Calculated properties

PET-MAD-S 1.6 (machine-learned potential) run on trigonal Mg3Pd4Sn2 (space group P-3m1, #164) (remark: without LO-TO splitting) finished: ω_max(Γ) = 284 cm⁻¹
SevenNet-0 (machine-learned potential) run on rhombohedral Ga5Al3N4As4 (space group R3m, #160) (remark: without LO-TO splitting) finished: ω_max(Γ) = 590 cm⁻¹